When HfAuGa (space group F-43m) is calculated with PBEsol, the compression modulus is 137 GPa.

We ran LDA on Ag2ZnPbS4 (space group I-4, tetragonal) ((001) biaxial strain, ε = -1.5%) and found that its strain energy Es is 1.879 meV per atom and its average in-plane stress (tensile positive) is -0.906 GPa.

We ran r2SCAN+rVV10 on HfTiSn2C4 (space group P3m1) and found that its formation energy from the elements is 0.19 eV/atom.

We ran PET-OMat-S (machine-learned potential) on In2GaAl3Sb6 (space group P3m1) and found that its V/N is 32.3 Å^3/atom.

When InAsO4 (space group Cmcm, orthorhombic) is calculated with LDA, the mh* (harmonic average over directions) is 1.590 mₑ, the shear modulus (VRH average) is 41.37 GPa, the isotropic Young's modulus in the Voigt–Reuss–Hill (VRH) scheme is 106.0 GPa, the νH is 0.281 and the polycrystalline P-wave velocity is 4.945 km/s.

When BeCdSnSiP4 (space group I-4, tetragonal) is calculated with HISS, the calculated bandgap is 1.82 eV.

When HfSe2Cl2 (space group P-1, triclinic) is calculated with optB88-vdW (remark: doubtful: it includes the strain energy of another functional's geometry), the formation energy from the elements is -1.46 eV/atom.

We ran PET-MAD-S 1.6 (machine-learned potential) on Ti3TaSn2 (space group P-3m1) and found that its formation energy from the elements is -0.33 eV/atom.

When CsSnO6I (space group P312) is calculated with PBEsol+D3, the V/N is 18.3 Å^3/atom.

We ran PBEsol on FrPdH (space group Cmcm) and found that its lowest optical phonon frequency at Γ (imaginary shown as negative) is 27.24 1/cm.

We ran PBEsol on Na2SiP2 (space group Ibam, orthorhombic) and found that its transverse acoustic velocity vT in polycrystalline form is 2.462 km/s and its Debye characteristic temperature from elastic data is 295.1 K.

We ran HSE06 on Cs2KRhCl6 (space group Fm-3m) and found that its calculated bandgap is 3.28 eV.

We ran GAM on Ti3VRh2Pt2 (space group Fmmm) (remark: not the ground state; doubtful) and found that its mean density of states in a window of roughly ±0.4 eV centred on EF is 1.189 states/eV per atom and its formation energy referenced to the P4/mmm phases of V2RhPt and Ti2RhPt is 16.51 meV per atom.

When CaNiF6 (space group R-3, rhombohedral) is calculated with r2SCAN+rVV10, the V/N is 12.3 Å^3/atom.

When NaCaP (space group P-62m, hexagonal) is calculated with PET-OMAD-S (machine-learned potential) (remark: without LO-TO splitting), the highest Γ-point phonon frequency is 290 1/cm.

We ran r²SCAN on CaRhGa3 (space group I4mm, tetragonal) and found that its ρλ along the c-axis is 12.11 10⁻¹⁶ Ω m².